{"formula": "LiFeF₆", "sg": "No. 148", "case": "applied [0001]–[112̄0] shear of +1.8%", "xc": "DFT (PBEsol)", "softest optical mode frequency at q = 0 (negative if unstable) [cm-1]": 80.66}
{"formula": "Si₅C", "sg": "No. 156", "case": "-1.6% isotropic strain within the (0001) plane", "xc": "DFT (PBEsol)", "remark": "without LO-TO splitting", "top zone-centre optical mode [cm-1]": 713}
{"formula": "InGaBAlAs₄", "sg": "No. 6", "case": "lattice parameters set to InGaBAlP₄ values", "xc": "HSE06 hybrid DFT", "calculated band gap [eV]": 0.74}
{"formula": "bismuth selenide chloride", "sg": "No. 156", "xc": "PET-OMat-S+D3(BJ) (machine-learned potential)", "ΔHf [eV per atom]": -0.78}
{"formula": "Ti2Si3C5", "sg": "P3m1", "xc": "DFT (PBEsol)", "calculated band gap [eV]": 0.71}
{"formula": "LaYInCd", "sg": "No. 216", "xc": "HSE06 hybrid DFT", "elastic modulus C44 [GPa]": 47.73, "polycrystalline Poisson's ratio ν (Hill average)": 0.267, "polycrystalline P-wave velocity [km s⁻¹]": 3.791, "shear sound speed (polycrystalline) [km s⁻¹]": 2.139, "Debye characteristic temperature from elastic data [K]": 231.3}
{"formula": "Cu₂Al₂SO₃", "sg": "No. 6", "xc": "DFT (PBEsol)", "cell volume per atom [Å3/atom]": 11.1}
{"formula": "Y₂PdGe", "sg": "No. 38", "xc": "HSE06 hybrid DFT", "softest optical mode frequency at q = 0 (negative if unstable) [cm-1]": 91.54}
{"formula": "Cd₂SnPbPAs₃", "sg": "No. 1", "xc": "PET-OMAD-S (machine-learned potential)", "GH [GPa]": 23.09, "Hill Young's modulus EH [GPa]": 60.42, "polycrystalline Poisson's ratio ν (Hill average)": 0.308, "polycrystalline P-wave velocity [km s⁻¹]": 3.728, "shear sound speed (polycrystalline) [km s⁻¹]": 1.963, "Debye characteristic temperature from elastic data [K]": 215.3}
{"formula": "Sb₂AsS₂", "sg": "No. 12", "case": "at a pressure of 2 GPa", "xc": "DFT-LDA", "DOS near EF (about ±0.2 eV) [states/eV per atom]": 0.042}
{"formula": "Zn₅S₂Se₂Te", "sg": "No. 44", "xc": "DFT-LDA", "calculated smallest direct gap [eV]": 1.046}
{"formula": "Mg₅ZnO₆", "sg": "No. 164", "xc": "r2SCAN meta-GGA", "average lattice thermal conductivity at 300 K [W/m-K]": 16.36, "phonon thermal conductivity κph in the plane normal to c at 300 K [W/m-K]": 19.69, "κL along the c axis at 300 K [W/m-K]": 9.692, "directionally averaged lattice thermal conductivity at 300 K without isotope scattering [W/m-K]": 17.34}